DFT (r2SCAN) gives the (110) surface plane of NaPt$_2$Zn$_4$ (P4$_2$/mnm) a surface energy per unit area of 0.94 J/m2.
DFT (r2SCAN) predicts that the (1-11) surface plane of Ca$_{32}$Ti$_7$TaN$_{32}$ (P1) has a surface energy per unit area of 1.13 J/m2.
DFT (r2SCAN) gives the (116) surface of Pd7SnSb2 (I4/mmm) a surface energy per unit area of 1.02 J/m2.
DFT (LDA) predicts that the (011) surface plane of Zr$_3$ZnN (Cmcm) has a surface energy per unit area of 2.03 J/m2.
DFT (r2SCAN) gives the (10-10) surface plane of Hf$_2$Ta$_2$Al$_3$ (P6/mmm) a surface energy per unit area of 2.24 J/m2.
r2SCAN+rVV10 predicts that the (11-2) surface plane of Sr$_2$NbMoO$_6$ (C2/m) has a surface energy per unit area of 1.69 J/m2.
DFT (r2SCAN) predicts that the (103) face of SmNi2Sn2 intermetallic (P2_1/m) (without spin polarization) has a surface energy per unit area of 1.15 J/m2.
DFT (r2SCAN) predicts that the (01-1) surface plane of Mn$_3$Fe (P1) has a surface energy per unit area of 1.91 J/m2.
DFT (r2SCAN) gives the (001) surface of YHgCd2 (Cmcm) a surface energy per unit area of 0.83 J/m2.
r2SCAN+rVV10 predicts that the (110) surface plane of BaGaAlS$_4$ (Fddd) has a surface energy per unit area of 0.55 J/m2.
r2SCAN+rVV10 gives the (001) surface plane of AgGaTe$_2$ (P-4m2) a surface energy per unit area of 0.39 J/m2.
DFT (r2SCAN) predicts that the (110) surface plane of TaRuPd$_2$ (I4/mmm) has a surface energy per unit area of 2.38 J/m2.
DFT (r2SCAN) predicts that the (211) surface plane of austenite (Fe) (remark: perhaps lowered by a distortion) has a surface energy per unit area of 2.26 J/m2. When Fe (γ, Fm-3m) is measured, the mean surface energy is 2.15 J/m² (high temperature, near melting point).
DFT (r2SCAN) predicts that the (11-26) surface plane of Ca$_3$As$_2$ (R-3c) has a surface energy per unit area of 0.73 J/m2.
DFT (r2SCAN) predicts that the (001) surface plane of Li$_2$Mo$_3$S$_4$ (P1) has a surface energy per unit area of 0.54 J/m2.
DFT (r2SCAN) gives the (100) surface plane of Zr$_4$Sn$_2$CN (Pmma) a surface energy per unit area of 1.85 J/m2.